First-principles data

SiH₄ on Mo(110) with 10.7 preadsorbed O atoms per nm², 1.12 nm² of surface per periodic cell | r2SCAN+rVV10//rev-vdW-DF2 (remark: the same calculation in rev-vdW-DF2 missed its lab check on clean surfaces; an adsorbed state may be short-lived; it may split as it lands; the layer has a lower arrangement that the search missed) | adsorption energy (negative if bound): -0.79 eV
non-crystalline In-Ga oxide of metal composition In:Ga = 2:1, O atom (bonded to 1 In and 2 Ga; 3.81 Å from the defect) at interstitial H (charge -1; as H on metal; nearest metals Ga at 1.5 Å, Ga at 2.6 Å, Ga at 2.9 Å, In at 2.9 Å and In at 3.3 Å) | r2SCAN meta-GGA (remark: not checked against measurements; a learned potential made the glass; usually not the lowest form at this charge; includes a lasting rearrangement of the glass; without the cell's charged background, about 0.2 eV higher per unit of positive charge; with the core hole its sign may differ) | initial-state O 1s binding-energy shift (relative to its element's mean in the defect-free film): 0.03 eV | initial-state O 1s binding-energy shift (relative to the same atom without the defect): -0.52 eV
gaseous InMe3(NMe3), name: trimethyl(trimethylamine)indium | ωB97M-V//ωB97X-D3(BJ) (remark: not checked against measurements; the ion is at best metastable; a dipole-bound anion wouldn't show in this basis) | adiabatic electron affinity (the anion is in loosely held pieces): -0.48 eV
orthorhombic palladium monosilicide (Pnma), Si-rich by 0.2 at.% | r2SCAN + transition-state theory with r2SCAN vibrations (remark: this method missed its lab check on diffusion in compounds; a lower path may exist) | Arrhenius activation energy at 300 °C of the net-transport (not tracer) diffusivity of whole formula units (along b): 1.65 eV | log10 of the net-transport (not tracer) diffusivity of whole formula units in cm²/s at 100 °C (along b): -27.0 | log10 of the net-transport (not tracer) diffusivity of whole formula units in cm²/s at 300 °C (along b): -19.2 | log10 of the net-transport (not tracer) diffusivity of whole formula units in cm²/s at 400 °C (along b): -17.0 | prefactor of the net-transport (not tracer) diffusivity of whole formula units (along b): 2e-05 cm²/s | activation volume of the net-transport (not tracer) diffusivity of whole formula units (along b): 0.48 atomic volumes
orthorhombic titanium disilicide (Fddd), Mg impurity, rich limits from the elemental reference phases or the onset of spontaneous vacancy formation, neglecting secondary compound phases | RPBE on r2SCAN geometries (remark: the same calculation in r2SCAN missed its lab check) | equilibrium activation energy of diffusion by Si vacancies, from its most stable site (Ti-rich): 2.17 eV | equilibrium activation energy of diffusion by Si vacancies, from its most stable site (Si-rich): 3.16 eV
amorphous 2:2:1 indium-gallium-zinc oxide, In atom (bonded to 5 O; 2.73 Å from the defect) at interstitial H (charge +1; as a hydroxyl; nearest metals Zn at 2.5 Å, Zn at 2.6 Å, Ga at 2.7 Å, In at 2.7 Å and In at 2.9 Å) | HSE06 on r2SCAN geometries (remark: such values missed their lab check, which had only other elements; a learned potential made the glass) | quadrupole coupling C_Q of ¹¹⁵In: 233 MHz
second transition state in the aqueous cleavage of the Ge-O bond of Ge(OH)3-OSi(OH)3 (a cluster model of SiGe's oxide) by OH⁻, 3 further explicit waters, etchant at 1 mol/L, associative path; at this point: Ge-O breaks | ωB97M-V/SMD//B3LYP-D4 | Ge-O Wiberg bond order (bond to the leaving group): 0.16 | intrinsic atomic orbital charge on the central Ge: 1.74 e | intrinsic atomic orbital charge on the leaving O: -1.06 e
clean RuAl(110) surface, surface Al atom (bonded to 6 Ru and 4 Al, and to Cl and Nb of the adsorbate; level with the adsorbate-free surface's top heavy atom) beside reacted NbCl5 (split into Cl3Nb (on Al and Ru) and 2 × Cl (on Al and Ru)), coverage = 1.00/nm2 | r2SCAN ΔSCF on r2SCAN+rVV10 geometries (remark: its lab check passed, but had no case like this; its calibration, in a metal, may not carry over; other products may be lower) | core-level Al 2p3/2 binding energy (from the Fermi level, calibrated to one measured line): 72.45 eV